Simulation summary

Crystal & Space group & Theory & Result \\
\hline
ZnInBi & F-43m & r2SCAN+rVV10 & C$_{11}$ 80.3 GPa; C$_{12}$ 36.5 GPa; C$_{44}$ 6.1 GPa \\
BaIrZn2 & Cmcm & DFT (r2SCAN) & C$_{44}$ 15.1 GPa; C$_{55}$ 33.5 GPa; C$_{66}$ 14.4 GPa \\